Q: What does r²SCAN give for Mg$_{2}$BeSTe$_{2}$ in Imm2, #44 (remark: doubtful)?
A: The hole mass (harmonic mean over directions) is 0.447 m_e.

Task: estimate the r²SCAN result for LuYTl$_{2}$Te$_{3}$S in Pm, #6 (remark: without LO-TO splitting).
Answer: highest zone-center phonon frequency 227 cm⁻¹